We ran DFT-r2SCAN on Cs2LuInI6 (P4/mmm) (ordered P4/mmm structure with 33% unlike-atom pairs) and found that its energy relative to the Fm-3m ordering is 84.13 meV atom⁻¹.
When AuSi4Sb2 (C2/m) is calculated with RPA@r2SCAN, the formation energy is 0.32 eV per atom.
When C4H6 (C2/m) (ε_biax = -2.25% in the (001) plane) is calculated with DFT (LDA) (remark: doubtful), the directional harmonic mean hole mass ⟨1/m_h*⟩⁻¹ is 0.839 m_0.
We ran DFT-r2SCAN on AgMnTiS4 (Imma) (ε_biax = -1.5% in the (001) plane) and found that its volume is 19.4 A^3/atom.
We ran DFT-PBEsol on LuNi6Se8 (Fm-3m) and found that its density ρ is 5.529 g/cc, its nearest-neighbor distance averaged over all atoms is 2.350 Å, its lattice parameter a is 11.17 Å and its mean Ni-site bond distance (CN = 4) is 2.317 Å.
When Hf2CN4 (P-3m1) (+3% (0001) biaxial strain, out-of-plane dimension fixed) is calculated with SCAN+rVV10, the directional harmonic mean hole mass ⟨1/m_h*⟩⁻¹ is 1.037 m_0, the strain energy is 25.05 meV atom⁻¹ and the half-trace of the in-plane stress tensor (compression negative) is 10.86 GPa.
When Li2SrNb2O7 (I4/mmm) is calculated with SCAN, the m_e* is 0.44 m_0.
We ran SOGGA on double perovskite Ca2CoWO6 (ferromagnetic configuration) and found that its max. atomic spin moment m_s is 2.563 Bohr magnetons.